MgCu8In3 [P3m1, no. 156], Si_In defect (next to 12 Cu, 3 In and 1 Mg), 1 in 9; DFT (r2SCAN); substitutional energy 0.92 eV
HfGe [Fm-3m, no. 225], As_Ge defect, 1 in 16; DFT (r2SCAN); substitutional energy -1.03 eV
CaIn2As2O7 [R32, no. 155], Ir_As defect, 1 in 6; PET-OMat-S (machine-learned potential); substitutional energy 4.33 eV
Ti3Al [P63/mmc, no. 194], Hg_Al defect, 1 in 12; AM05 (remark: doubtful: it includes the strain energy of another functional's geometry); substitutional energy 0.88 eV